Simulation summary

## Cu7Ru3 (space group Cm)
HSE06 results
density of states within about 0.2 eV of the Fermi energy: 0.556 states/eV per atom

## Ti3AlN (space group Pm-3m), +3.6% uniaxial strain along [001], other dimensions held
r²SCAN-L results
E(ε) − E(0): 7.656 meV/atom
σ_uniaxial (tensile > 0): 5.399 GPa

## Gd2S2Te (space group I4/mmm)
PET-OMat-S (machine-learned potential) results
remark: without LO-TO splitting
highest phonon wavenumber at q = 0 (without LO–TO splitting): 313 cm⁻¹

## Zr2N2O (space group I4/mmm), +3% biaxial strain in the (100) plane
HSE06 results
computed bandgap energy: 2.97 eV

## Ga2ZnPtBa (space group I-4m2)
PET-OMat-S (machine-learned potential) results
minimum optical phonon frequency ω_min at the Γ point (imaginary modes negative): -25.12 cm⁻¹

## PtCo3Ge4 (space group C2/m)
r2SCAN results
B0: 161 GPa

## ZnPb3S4 (space group P-43m)
r2SCAN results
crystal density: 5.462 g/cc
average nearest-neighbour interatomic distance: 2.555 angstrom
lattice parameter a: 6.282 angstrom
average first-shell bond length around the S site: 2.376 angstrom

## ReBaF6 (space group R-3m)
PBEsol results
minimum optical phonon frequency ω_min at the Γ point (imaginary modes negative): -37.94 cm⁻¹